DFT results

Q: What does DFT (r2SCAN) give for an O atom (neighbours Ga at 1.84 Å (which has 4 O), Ga at 1.85 Å (3 O), Zn at 1.95 Å (4 O); 2.91 Å from the defect) at an O vacancy with one H 2.5 Å away (charge 0; as H on metal; the missing O was bonded to 1 In, 1 Ga and 2 Zn; the metals nearest to the vacant site are Ga at 1.8 Å, Zn at 2.1 Å, In at 2.4 Å, Zn at 2.5 Å and Ga at 3.3 Å) in In-Ga-Zn oxide (amorphous, 1:1:4 metal atomic ratio) (remark: not checked against measurements; a learned potential made the glass; this form is never the stable one in HSE06)?
A: The ¹⁷O isotropic hyperfine coupling constant is -27.0 MHz, the principal ¹⁷O hyperfine coupling constant of smallest magnitude is -14.8 MHz, the ¹⁷O hyperfine tensor eigenvalue of second-largest magnitude is -15.0 MHz and the principal ¹⁷O HFCC (largest in magnitude) is -51.4 MHz.